{"formula": "monoclinic sodium hydroxide", "xc": "PBE+D3", "computed min. direct gap [eV]": 3.098}